Calculated properties

At the hybrid DFT (HSE06) level, free-standing 2H-MoSe2 monolayer with Bi at the Mo site (remark: r2SCAN+rVV10 and HSE06 give different structures; such sites, shapes and spins missed their lab check) shows a minimum Bi–Se distance for defect charge -2 of 2.76 Å and a Bader charge on Bi (q = -2) of 1.14 e.